Simulation summary

Nb2O5 (amorphous), reaction Nb-O + HBr → Nb-Br + H-O of one molecule with one Nb-O bond, at one 1.94 Å bond picked as typical, with the attacked Nb bonded to 7 O, and the leaving O to 2 Nb at an angle of 166° to the bond, with the molecule beside it, before it reacts by r²SCAN+rVV10 (remark: a learned potential made the glass) → distance from the attacked Nb to the leaving O 2.00 Å, distance from the attacked Nb to the molecule's Br 2.87 Å, distance from the molecule's Br to the transferred H 1.45 Å, distance from the leaving O to the transferred H 3.38 Å